Within r²SCAN, Ni₂GeP (space group Pnma, no. 62) is found to have an E_f of -0.38 eV atom⁻¹. Within r²SCAN, Cs₂Li₂PuO₆ (space group R-3m, no. 166) is found to have a mh (∥ ab) of 7.0 mₑ and a mh* (∥ c) of 6.7 mₑ. Ag12Sb4S13 (space group I-43m) was studied in r²SCAN, where its occupied S 3p band center relative to the Fermi level equals -2.87 eV. Within r²SCAN, La₂IrB₁₀ (space group Pbam, no. 55) is found to have an unscreened Drude plasma energy of 3.18 eV, a lowest of the three principal unscreened plasma energies of 2.79 eV, an energy of the lowest plasmon mode of 16.99 eV, an opaque-surface solar absorptance α_sol of 60 %, a daylight transmittance of a 10 nm film of 39 % and a spectral width of the indefinite-permittivity range of 0.00 eV. Within r²SCAN+U, LiPuVF6 (space group P-31c) is found to have a mean Bader charge on lithium atoms of 0.92 e, a mean Bader charge on plutonium atoms of 2.34 e, a mean Bader charge on vanadium atoms of 1.63 e and a mean Bader charge on fluorine atoms of -0.82 e. Within r²SCAN+rVV10, Cs2U2SnTe6 (space group C2/m) is found to have a m(U) of 2.24 Bohr magnetons. Sr₂Al₃ (space group Fdd2, no. 43) was studied in r²SCAN, where its E_f equals -0.23 eV atom⁻¹. Within r²SCAN+rVV10, Y₂MgSe₄ (space group Pnma, no. 62) is found to have a minimum magnesium–selenium bond distance d_min of 2.50 angstrom and a minimum yttrium–selenium bond distance d_min of 2.82 angstrom. Ho₃InN (space group Pm-3m, no. 221) was studied in r²SCAN, where its average Bader volume of Ho equals 17.9 Å^3, its average Bader volume of In equals 39.5 Å^3 and its average Bader volume of N equals 14.5 Å^3. ScVFe (space group Imma, no. 74) was studied in r²SCAN, where its scandium 3d occupation number per atom equals 1.9, its occupied Sc 3d band center relative to the Fermi level equals -1.38 eV, its vanadium 3d occupation number per atom equals 4.0, its occupied V 3d band center relative to the Fermi level equals -1.58 eV, its iron 3d occupation number per atom equals 6.7 and its occupied Fe 3d band center relative to the Fermi level equals -2.48 eV. CrOF (space group Pmmn, no. 59) was studied in r²SCAN+U+rVV10, where its electron mass parallel to the b-axis equals 0.61 mₑ and its electron effective mass along the a axis equals 7.0 mₑ. C₂₆H₄₆Si₂ (space group P-1, no. 2) was studied in r²SCAN+rVV10, where its conduction-band effective mass at 19° from [1−11] equals 2.6 mₑ, its conduction-band effective mass at 12° from [011] equals 9.2 mₑ and its electron effective mass at 22° from the normal to the bc plane equals 12 mₑ.